Computed values

VBO4 (space group P21/c) / r2SCAN / crystallographic density D_x: 2.32 g cm⁻³ / formation energy ΔE_cp relative to the most competing phases: 24 meV per atom / cohesive energy (E_coh): 6.19 eV atom⁻¹
Ta7Se2S (space group Cm) / r2SCAN+rVV10 / crystallographic density D_x: 13.10 g cm⁻³ / cohesive energy (E_coh): 7.19 eV atom⁻¹ / D(E_F): 0.441 per eV per atom